formula  symmetry  method  remark  result
MoSi2-type FeAl2  I4/mmm  DFT-r2SCAN  -  largest atomic magnetic moment 0.91 μB; magnetic polarization J 0.00 T; unsigned degree of spin polarisation at EF 0.00 %; energy by which FM order is favored over the best competing order -18 meV per magnetic atom
trigonal BiFeInTe4  P3m1  r2SCAN+rVV10  -  largest atomic magnetic moment 3.38 μB; magnetic polarization J 0.00 T; energy by which FM order is favored over the best competing order -31 meV per magnetic atom
CoRu2  P-3m1  DFT-r2SCAN  the magnetic order is undecided  largest atomic magnetic moment 1.99 μB; magnetic polarization J 0.00 T; unsigned degree of spin polarisation at EF 0.00 %; energy by which FM order is favored over the best competing order 0.0 meV per magnetic atom
trigonal Mn2N3  P-3m1  DFT-r2SCAN  -  largest atomic magnetic moment 1.33 μB; magnetic polarization J 0.00 T; unsigned degree of spin polarisation at EF 0.00 %; energy by which FM order is favored over the best competing order -84 meV per magnetic atom
orthorhombic copper niobate  -  r2SCAN+U  -  largest atomic magnetic moment 0.74 μB; magnetic polarization J 0.00 T; energy by which FM order is favored over the best competing order -3 meV per magnetic atom
orthorhombic Ti3Ru2Ir3Si2O20  Cmm2  r2SCAN+U  the magnetic order is undecided  largest atomic magnetic moment 0.91 μB; magnetic polarization J 0.09 T; energy by which FM order is favored over the best competing order 0.0 meV per magnetic atom
ZnCoB2O5  P-1  r2SCAN+U  -  largest atomic magnetic moment 2.58 μB; magnetic polarization J 0.00 T; energy by which FM order is favored over the best competing order -1 meV per magnetic atom
monoclinic Mo2SiO6  P2_1  DFT-r2SCAN  -  largest atomic magnetic moment 0.35 μB; unsigned degree of spin polarisation at EF 13 %
triclinic Mo3BN5  P1  DFT-r2SCAN  -  largest atomic magnetic moment 0.62 μB; magnetic polarization J 0.01 T; unsigned degree of spin polarisation at EF 8 %
monoclinic Mn2VTe5  C2  r2SCAN+rVV10  -  largest atomic magnetic moment 4.24 μB; magnetic polarization J 0.60 T; unsigned degree of spin polarisation at EF 100 %; energy by which FM order is favored over the best competing order 14 meV per magnetic atom
monoclinic CaFeIn  P2/m  DFT-r2SCAN  the magnetic order is undecided  largest atomic magnetic moment 2.92 μB; magnetic polarization J 0.45 T; unsigned degree of spin polarisation at EF 26 %; energy by which FM order is favored over the best competing order 0.0 meV per magnetic atom
trigonal CoGa2VTe6  P-3m1  r2SCAN+rVV10  -  largest atomic magnetic moment 2.36 μB; magnetic polarization J 0.00 T; unsigned degree of spin polarisation at EF 0.00 %; energy by which FM order is favored over the best competing order -46 meV per magnetic atom
monoclinic Fe3O2F5  P2_1/c  DFT-HSE06  -  largest atomic magnetic moment 4.04 μB; magnetic polarization J 0.00 T; energy by which FM order is favored over the best competing order -172 meV per magnetic atom
orthorhombic CoInIrS4  Imma  r2SCAN+rVV10  -  largest atomic magnetic moment 2.26 μB; magnetic polarization J 0.00 T; energy by which FM order is favored over the best competing order -39 meV per magnetic atom
triclinic AuCrF3  P1  r2SCAN+U  the magnetic order is undecided  largest atomic magnetic moment 2.49 μB; magnetic polarization J 0.00 T; unsigned degree of spin polarisation at EF 2 %; energy by which FM order is favored over the best competing order -5 meV per magnetic atom
Ti15CrC16  Im-3m  DFT-r2SCAN  -  largest atomic magnetic moment 1.73 μB; magnetic polarization J 0.00 T; unsigned degree of spin polarisation at EF 0.00 %; energy by which FM order is favored over the best competing order -32 meV per magnetic atom